Computed values

* Au2CuSn4 in R-3m: HSE06 hybrid DFT calculated band gap E_g 0.00 eV
* BaZnCd6 in P4/mmm: HSE06 hybrid DFT mean atomic volume 26.4 A^3/atom
* Ni4Co4Si3Ge in Pm: PET-OMat-S (machine-learned potential) (remark: without LO-TO splitting) maximum zone-center phonon frequency (no LO-TO splitting) 390 cm^-1
* Ag3TlZrS4 in P-43m, on the lattice of Ag3TlTiS4: WC directionally averaged hole effective mass (harmonic mean) 0.754 m₀
* Ni3AuN in Pm-3m: DFT (PBEsol) mean atomic volume 10.8 A^3/atom
* CaInSbSe in R3m: DFT (PBEsol) (remark: doubtful) directionally averaged hole effective mass (harmonic mean) 0.169 m₀
* Ag7Cu in Fmmm: GFN1-xTB (tight binding) mean atomic volume 18.4 A^3/atom
* WTaSe4 in Cmm2: rev-vdW-DF2 mean atomic volume 21.5 A^3/atom
* Hf2TiVO8 in Pmm2, pressure: 3 GPa: HSE06 hybrid DFT net spin moment 0.08 μ_B/atom
* CeIrAl4Ga2 in P4/mmm, sheared by +2.25% between the [110] and [001] axes: r²SCAN+SOC density of states within about 0.2 eV of the Fermi energy 0.835 states/eV per atom
* Ti2MoGa2 in P4/mbm: PET-OMat-S (machine-learned potential) heat of formation -0.34 eV/atom
* ZnSiO3 in Pnma: SevenNet-l3i5+D3(BJ) (machine-learned potential) bulk modulus 268 GPa [expt.: ZnSiO3 (high-pressure P21/c clinopyroxene): bulk modulus = 68 GPa (high-pressure phase, K0 referred to zero pressure)]
* Pb2H2Cl4 in P21/c: DFT-LDA directionally averaged hole effective mass (harmonic mean) 1.188 m₀
* RbVBr3 in P63/mmc, uniaxial strain ε = +1.5% along [1-100]: DFT-LDA largest on-site spin moment 3.104 μB [expt.: unstrained RbVBr3 (P63/mmc): ordered moment = 1.53 μB (for V, neutron diffraction)]
* Sc2ZnS in Cmcm: DFT (PBEsol) heat of formation -1.17 eV/atom
* Bi2CuAgO4 in P-6m2, at the lattice parameters of Y2CuAgO4: r2SCAN meta-GGA avg. NN distance r_NN 1.981 Å, mean Bi-site bond distance (CN = 6) 2.309 Å
* CrPd2Ag in P4/mmm, pressure: 16 GPa: PET-OMat-S (machine-learned potential) mean atomic volume 14.1 A^3/atom
* ZnAl2Se4 in R-3m, +2% biaxial strain in the (0001) plane: rev-vdW-DF2 directionally averaged hole effective mass (harmonic mean) 0.717 m₀, total energy per atom referenced to zero strain 6.590 meV atom⁻¹, mean biaxial stress (tension positive) 2.225 GPa
* W2MoS6, ultrathin sheet: GFN1-xTB (tight binding) calculated smallest valence-to-conduction band gap at the same k-point 1.718 eV
* Pb2CdHgSe4 in I-42m: DFT (PBEsol) lowest Γ-point phonon frequency excluding acoustic modes (imaginary reported as negative) 19.63 cm^-1
* LaCo2SiN in Cmcm: r2SCAN meta-GGA ρ 7.188 g/cm3, avg. NN distance r_NN 2.086 Å, a-axis length 3.782 Å, cell length b 10.84 Å, c 6.736 Å, mean distance between the Co site and its first-shell neighbors 1.817 Å
* TiPtAl2 in P4/mmm, at the lattice parameters of TiNiAl2: r²SCAN+rVV10 density of states within about 0.2 eV of the Fermi energy 0.306 states/eV per atom, mean Fermi speed 4.860 10⁵ m/s
* Ti4N in Cmce: MACE-MPA-0 (machine-learned potential) lowest Γ-point phonon frequency excluding acoustic modes (imaginary reported as negative) 70.19 cm^-1
* Pb2Cd4Se3Te3 in Cm: HSE06 hybrid DFT (remark: doubtful: it includes the strain energy of another functional's geometry) heat of formation -0.49 eV/atom